Computed values

DFT-r2SCAN predicts that a H interstitial in iron digermanide (FeGe₂) [P4/mmm] has a binding energy of one added H atom of -0.74 eV, a volume that one added H atom takes up of 0.6 Å³ and a change of the cell's net moment with one H atom added of -1.49 μB.